Simulation summary

## LiGe2VO6 (P2_1/c, No. 14)
r²SCAN+U results
stiffness matrix element C44: 57.9 GPa
stiffness matrix element C55: 50.0 GPa
stiffness matrix element C66: 71.8 GPa
stiffness matrix element C15: 5.1 GPa
stiffness matrix element C25: 13.5 GPa
stiffness matrix element C35: 9.0 GPa

## C17H16Br2N2 (P2_1, No. 4)
r²SCAN+rVV10 shifted to the HSE06 gap results
n (E ∥ b, λ = 589 nm): 1.79
refractive index at 589 nm at 24° to the c axis: 1.79
refractive index at 589 nm in a direction 17° from the a axis: 1.96

## Mg2RhPd (Fm-3m, No. 225)
r2SCAN results
stiffness matrix element C11: 184 GPa
stiffness matrix element C12: 85.4 GPa
stiffness matrix element C44: 72.6 GPa

## La3Ni2Pt7 (R-3m, No. 166)
r2SCAN results
number of 5d electrons per platinum atom in filled states: 8.9
DOS-weighted average of E − EF over occupied Pt 5d states: -3.60 eV